{"compound": "beta-Ga2O3", "space_group": "C2/m, #12", "system": "(Zn_{Ga}–Ti_{Ga}) defect complex, ground-state configuration in each charge state", "method": "DD-r2SCAN", "remark": "the supercell may bias an open shell's anisotropy; not checked against measurements", "slope of the formation energy with tensile biaxial strain in the (001) plane (charge +1, Fermi level at the valence band top) [meV/%]": -105, "slope of the formation energy with tensile strain under uniaxial stress along [100] (charge +1, Fermi level at the valence band top) [meV/%]": -49}